Computed values

Compound  System  Method  Remark  Energy of the transition state less that on the clean surface, both relative to the gas [eV]
reaction Rh(C2H4)2(acac)* → Rh(C2H4)2* + acac* on Rh(111) precovered with 6.4 CH3 per nm²  1.57 nm² cell, acac: acetylacetonate  r2SCAN+rVV10//rev-vdW-DF2  the same calculation in rev-vdW-DF2 missed its lab check on clean surfaces' barriers; the barrier may be too high, as the path starts above the reactants' lowest state; the saddle is mainly another motion than the bond's breaking; the slab's lower magnetic state isn't used; it binds differently on the clean surface  2.93
reaction Ni(dmap)2* → Ni(CH3N(CH3)CH2C(CH3)O)(dmap)* + H* on Al/Ni-terminated NiAl(110) precovered with 4.9 Al(CH3) per nm²  1.64 nm² cell, dmap: 1-dimethylamino-2-propoxide  r2SCAN+rVV10//rev-vdW-DF2  the same calculation in rev-vdW-DF2 missed its lab check on clean surfaces' barriers; the barrier may be too high, as the path starts above the reactants' lowest state; the clean surface's cell may differ in width  1.08
elementary step Ru(acac)3* → Ru(CH3C(O)CHC(CH2)O)(acac)2* + H* on Ru(10-15) with 5.9 Al nm⁻² preadsorbed  1.69 nm² cell, acac: acetylacetonate  optB88-vdW//rev-vdW-DF2  the same calculation in rev-vdW-DF2 missed its lab check on clean surfaces' barriers; it binds differently on the clean surface  2.36
reaction MoO2(acac)2* → MoO2(CH3C(O)CHC(CH2)O)(acac)* + H* on Mo(321) precovered with 7.8 H per nm²  1.67 nm² cell, acac: acetylacetonate  RPBE//rev-vdW-DF2  the barrier may be far too high, as the path may not begin at the reactant's lowest pose; the clean surface was searched harder than the layer; further bonds break past the saddle  1.65